## GeSi2O6 (C2/c)
r²SCAN results
vibrational free energy (50 K): 96 meV/atom
vibrational free energy (100 K): 95 meV/atom
vibrational free energy (200 K): 87 meV/atom
vibrational free energy (298 K): 74 meV/atom
vibrational free energy (600 K): 3 meV/atom
vibrational free energy (1000 K): -141 meV/atom

## Sr(BH$_{4}$)$_{2}$ (Pbcn, orthorhombic)
r²SCAN results
vibrational free energy (50 K): 197 meV/atom
vibrational free energy (100 K): 196 meV/atom
vibrational free energy (200 K): 189 meV/atom
vibrational free energy (298 K): 178 meV/atom
vibrational free energy (600 K): 125 meV/atom
vibrational free energy (1000 K): 16 meV/atom

## LiAlSe2 (Pna21)
r²SCAN results
vibrational free energy (50 K): 42 meV/atom
vibrational free energy (100 K): 38 meV/atom
vibrational free energy (200 K): 22 meV/atom
vibrational free energy (298 K): -4 meV/atom
vibrational free energy (600 K): -124 meV/atom
vibrational free energy (1000 K): -341 meV/atom

## Y4N2S3 (C2/m)
r²SCAN results
vibrational free energy (50 K): 48 meV/atom
vibrational free energy (100 K): 46 meV/atom
vibrational free energy (200 K): 33 meV/atom
vibrational free energy (298 K): 11 meV/atom
vibrational free energy (600 K): -96 meV/atom
vibrational free energy (1000 K): -296 meV/atom

## YB (Cmcm, orthorhombic)
r²SCAN+rVV10 results
vibrational free energy (50 K): 62 meV/atom
vibrational free energy (100 K): 60 meV/atom
vibrational free energy (200 K): 48 meV/atom
vibrational free energy (298 K): 29 meV/atom
vibrational free energy (600 K): -68 meV/atom
vibrational free energy (1000 K): -252 meV/atom

## Ti$_{3}$O$_{5}$ (C2/m, monoclinic)
r²SCAN+U results
vibrational free energy (50 K): 71 meV/atom
vibrational free energy (100 K): 70 meV/atom
vibrational free energy (200 K): 63 meV/atom
vibrational free energy (298 K): 50 meV/atom
vibrational free energy (600 K): -26 meV/atom
vibrational free energy (1000 K): -182 meV/atom

## CaMnF$_{6}$ (R$\bar{3}$, rhombohedral)
r²SCAN+U results
vibrational free energy (50 K): 57 meV/atom
vibrational free energy (100 K): 55 meV/atom
vibrational free energy (200 K): 42 meV/atom
vibrational free energy (298 K): 22 meV/atom
vibrational free energy (600 K): -79 meV/atom
vibrational free energy (1000 K): -269 meV/atom

## SrRh$_{2}$(SeO$_{3}$)$_{4}$ (P2/m, monoclinic)
r²SCAN results
vibrational free energy (50 K): 68 meV/atom
vibrational free energy (100 K): 67 meV/atom
vibrational free energy (200 K): 57 meV/atom
vibrational free energy (298 K): 39 meV/atom
vibrational free energy (600 K): -49 meV/atom
vibrational free energy (1000 K): -221 meV/atom

## Ti$_{2}$In$_{5}$ (P4/mbm, tetragonal)
r²SCAN results
vibrational free energy (50 K): 24 meV/atom
vibrational free energy (100 K): 19 meV/atom
vibrational free energy (200 K): -4 meV/atom
vibrational free energy (298 K): -39 meV/atom
vibrational free energy (600 K): -189 meV/atom
vibrational free energy (1000 K): -449 meV/atom

## CuHg$_{2}$GaSe$_{4}$ (I$\bar{4}$2m, tetragonal)
r²SCAN+rVV10 results
vibrational free energy (50 K): 22 meV/atom
vibrational free energy (100 K): 14 meV/atom
vibrational free energy (200 K): -14 meV/atom
vibrational free energy (298 K): -54 meV/atom
vibrational free energy (600 K): -219 meV/atom
vibrational free energy (1000 K): -497 meV/atom

## EuGa$_{2}$Si$_{2}$O$_{8}$ (P$\bar{3}$, trigonal)
r²SCAN results
vibrational free energy (50 K): 82 meV/atom
vibrational free energy (100 K): 80 meV/atom
vibrational free energy (200 K): 70 meV/atom
vibrational free energy (298 K): 53 meV/atom
vibrational free energy (600 K): -30 meV/atom
vibrational free energy (1000 K): -193 meV/atom

## RuO(SO$_{4}$) (C2/c, monoclinic)
r²SCAN results
vibrational free energy (50 K): 93 meV/atom
vibrational free energy (100 K): 92 meV/atom
vibrational free energy (200 K): 85 meV/atom
vibrational free energy (298 K): 72 meV/atom
vibrational free energy (600 K): 1 meV/atom
vibrational free energy (1000 K): -145 meV/atom

## MgZnZrO$_{4}$ (Imma, orthorhombic)
r²SCAN results
vibrational free energy (50 K): 66 meV/atom
vibrational free energy (100 K): 64 meV/atom
vibrational free energy (200 K): 57 meV/atom
vibrational free energy (298 K): 41 meV/atom
vibrational free energy (600 K): -41 meV/atom
vibrational free energy (1000 K): -207 meV/atom

## Gd$_{2}$ZnO$_{4}$ (C2/m, monoclinic)
r²SCAN results
vibrational free energy (50 K): 54 meV/atom
vibrational free energy (100 K): 51 meV/atom
vibrational free energy (200 K): 38 meV/atom
vibrational free energy (298 K): 17 meV/atom
vibrational free energy (600 K): -87 meV/atom
vibrational free energy (1000 K): -281 meV/atom

## CaMg$_{5}$Sb$_{4}$ (P$\bar{3}$m1, trigonal)
r²SCAN+rVV10 results
vibrational free energy (50 K): 29 meV/atom
vibrational free energy (100 K): 24 meV/atom
vibrational free energy (200 K): 3 meV/atom
vibrational free energy (298 K): -29 meV/atom
vibrational free energy (600 K): -171 meV/atom
vibrational free energy (1000 K): -418 meV/atom

## Dy$_{4}$Rh$_{7}$Ge$_{6}$ (Im$\bar{3}$m, cubic)
r²SCAN results
vibrational free energy (50 K): 28 meV/atom
vibrational free energy (100 K): 25 meV/atom
vibrational free energy (200 K): 5 meV/atom
vibrational free energy (298 K): -26 meV/atom
vibrational free energy (600 K): -164 meV/atom
vibrational free energy (1000 K): -406 meV/atom

## Cu$_{2}$CdGeTe$_{2}$Se$_{2}$ (Fmm2, orthorhombic)
r²SCAN+rVV10 results
vibrational free energy (50 K): 23 meV/atom
vibrational free energy (100 K): 17 meV/atom
vibrational free energy (200 K): -8 meV/atom
vibrational free energy (298 K): -45 meV/atom
vibrational free energy (600 K): -202 meV/atom
vibrational free energy (1000 K): -469 meV/atom

## BaYCuFeO$_{5}$ (P4mm, tetragonal)
r²SCAN+U results
vibrational free energy (50 K): 55 meV/atom
vibrational free energy (100 K): 53 meV/atom
vibrational free energy (200 K): 42 meV/atom
vibrational free energy (298 K): 23 meV/atom
vibrational free energy (600 K): -75 meV/atom
vibrational free energy (1000 K): -261 meV/atom

## GaCr3TiSe8 (R3m)
r²SCAN results
vibrational free energy (50 K): 33 meV/atom
vibrational free energy (100 K): 29 meV/atom
vibrational free energy (200 K): 12 meV/atom
vibrational free energy (298 K): -17 meV/atom
vibrational free energy (600 K): -146 meV/atom
vibrational free energy (1000 K): -377 meV/atom

## full-Heusler Ba$_{2}$AuSb
r²SCAN+rVV10 results
vibrational free energy (50 K): 10 meV/atom
vibrational free energy (100 K): -2 meV/atom
vibrational free energy (200 K): -41 meV/atom
vibrational free energy (298 K): -93 meV/atom
vibrational free energy (600 K): -296 meV/atom
vibrational free energy (1000 K): -626 meV/atom

## scheelite-type KRuO$_{4}$
r²SCAN results
vibrational free energy (50 K): 60 meV/atom
vibrational free energy (100 K): 56 meV/atom
vibrational free energy (200 K): 39 meV/atom
vibrational free energy (298 K): 14 meV/atom
vibrational free energy (600 K): -99 meV/atom
vibrational free energy (1000 K): -305 meV/atom

## Ag$_{2}$BeSnSe$_{4}$ (I$\bar{4}$2m, tetragonal)
r²SCAN+rVV10 results
vibrational free energy (50 K): 29 meV/atom
vibrational free energy (100 K): 22 meV/atom
vibrational free energy (200 K): -3 meV/atom
vibrational free energy (298 K): -39 meV/atom
vibrational free energy (600 K): -191 meV/atom
vibrational free energy (1000 K): -453 meV/atom

## MgTaNbO$_{6}$ (P2$_{1}$2$_{1}$2, orthorhombic)
r²SCAN results
vibrational free energy (50 K): 73 meV/atom
vibrational free energy (100 K): 72 meV/atom
vibrational free energy (200 K): 64 meV/atom
vibrational free energy (298 K): 50 meV/atom
vibrational free energy (600 K): -28 meV/atom
vibrational free energy (1000 K): -187 meV/atom

## CuGa$_{5}$S$_{8}$ (P$\bar{4}$2m, tetragonal)
r²SCAN results
vibrational free energy (50 K): 42 meV/atom
vibrational free energy (100 K): 39 meV/atom
vibrational free energy (200 K): 24 meV/atom
vibrational free energy (298 K): -1 meV/atom
vibrational free energy (600 K): -117 meV/atom
vibrational free energy (1000 K): -330 meV/atom

## Sr4Al6O12S (I-43m)
r²SCAN results
vibrational free energy (50 K): 75 meV/atom
vibrational free energy (100 K): 73 meV/atom
vibrational free energy (200 K): 62 meV/atom
vibrational free energy (298 K): 44 meV/atom
vibrational free energy (600 K): -43 meV/atom
vibrational free energy (1000 K): -214 meV/atom

## Sr$_{2}$SiO$_{4}$ (Fddd, orthorhombic)
r²SCAN results
vibrational free energy (50 K): 70 meV/atom
vibrational free energy (100 K): 68 meV/atom
vibrational free energy (200 K): 57 meV/atom
vibrational free energy (298 K): 39 meV/atom
vibrational free energy (600 K): -52 meV/atom
vibrational free energy (1000 K): -227 meV/atom

## Rb2Mn3Se4 (Ibam)
r²SCAN+rVV10 results
vibrational free energy (50 K): 23 meV/atom
vibrational free energy (100 K): 17 meV/atom
vibrational free energy (200 K): -9 meV/atom
vibrational free energy (298 K): -46 meV/atom
vibrational free energy (600 K): -203 meV/atom
vibrational free energy (1000 K): -471 meV/atom

## Cu$_{5}$O$_{2}$(AsO$_{4}$)$_{2}$ (P$\bar{1}$, triclinic)
r²SCAN results
vibrational free energy (50 K): 67 meV/atom
vibrational free energy (100 K): 65 meV/atom
vibrational free energy (200 K): 55 meV/atom
vibrational free energy (298 K): 37 meV/atom
vibrational free energy (600 K): -54 meV/atom
vibrational free energy (1000 K): -230 meV/atom

## LiCrP$_{2}$O$_{7}$ (P2$_{1}$, monoclinic)
r²SCAN+U results
vibrational free energy (50 K): 97 meV/atom
vibrational free energy (100 K): 96 meV/atom
vibrational free energy (200 K): 90 meV/atom
vibrational free energy (298 K): 79 meV/atom
vibrational free energy (600 K): 13 meV/atom
vibrational free energy (1000 K): -124 meV/atom

## Hf$_{5}$Si$_{3}$ (P6$_{3}$/mcm, hexagonal)
r²SCAN results
vibrational free energy (50 K): 36 meV/atom
vibrational free energy (100 K): 32 meV/atom
vibrational free energy (200 K): 15 meV/atom
vibrational free energy (298 K): -13 meV/atom
vibrational free energy (600 K): -140 meV/atom
vibrational free energy (1000 K): -367 meV/atom

## YFeSi (P4/nmm, tetragonal)
r²SCAN results
vibrational free energy (50 K): 37 meV/atom
vibrational free energy (100 K): 35 meV/atom
vibrational free energy (200 K): 20 meV/atom
vibrational free energy (298 K): -6 meV/atom
vibrational free energy (600 K): -125 meV/atom
vibrational free energy (1000 K): -343 meV/atom

## IrVO5 (C2/c)
r²SCAN results
vibrational free energy (50 K): 76 meV/atom
vibrational free energy (100 K): 74 meV/atom
vibrational free energy (200 K): 66 meV/atom
vibrational free energy (298 K): 51 meV/atom
vibrational free energy (600 K): -30 meV/atom
vibrational free energy (1000 K): -191 meV/atom